DFT results

According to DFT (PBE), Fe_{Ti} in BaSrTi₂O₆ (No. 107) (substitution level 1/6) (remark: doubtful: the moment doesn't fit the electron count, so bands are partly filled on this k-mesh) has a calculated gap between filled and empty levels of 0.000 eV.
At the r2SCAN meta-GGA level, B_{Si} (site 3 of 3) in open-framework Si (Si24) (No. 63) (substitution level 1/36) shows a calculated gap between filled and empty levels of 0.000 eV.
According to DFT-LDA, a neutral Ga vacancy in In2GaAs3 (P3m1) (24-atom cell) has a calculated gap between filled and empty levels of 0.000 eV.
At the GFN1-xTB (tight binding) level, V_{Ge}× (site 1 of 4) in ordered Ge₀.₇Si₀.₃ (No. 8) (cell size N_atoms = 30) shows a calculated gap between filled and empty levels of 0.000 eV.
At the DFT (PBEsol) level, Pt_{Co} (next to 6 Co, 1 Ge and 6 Si) in ordered CoGe₀.₂₅Si₀.₇₅ (No. 146) (with 25% platinum) shows a calculated gap between filled and empty levels of 0.000 eV.
At the r²SCAN+D3(BJ) level, Ge_{Ga} in CuAu-ordered GaP₀.₅As₀.₅ (with 25% germanium) shows a calculated gap between filled and empty levels of 0.000 eV.
According to optB88-vdW, Fe_{Al} (site 3 of 3) in InAlPSb (No. 1) (substitution level 1/6) (remark: doubtful: the moment doesn't fit the electron count, so bands are partly filled on this k-mesh) has a calculated gap between filled and empty levels of 0.000 eV.
At the DFT (PBEsol) level, SrCd₂As₂ (No. 164) shows a calculated gap between filled and empty levels of 0.182 eV.
According to DFT (PBE), Tl_{Pb} (next to 6 Te) in Pb₂MgSeTe₂ (No. 156) (substitution level 1/8) has a calculated gap between filled and empty levels of 0.000 eV.
At the DFT (PBE) level, C_{N} (next to 1 Ge and 3 Zn) in ZnGeN₂ (No. 156) (substitution level 1/18) (remark: doubtful: the moment doesn't fit the electron count, so bands are partly filled on this k-mesh) shows a calculated gap between filled and empty levels of 0.000 eV.
According to DFT-LDA, Ge_{As} in ordered InSb₀.₅As₀.₅ (No. 115) (biaxial ε∥ = +2% on (001), 12.5% Ge) has a calculated gap between filled and empty levels of 0.000 eV.
According to DFT-LDA, As_{Si} (site 9 of 9) in ordered Ge₀.₁Si₀.₉ (No. 160) (substitution level 1/36) has a calculated gap between filled and empty levels of 0.000 eV.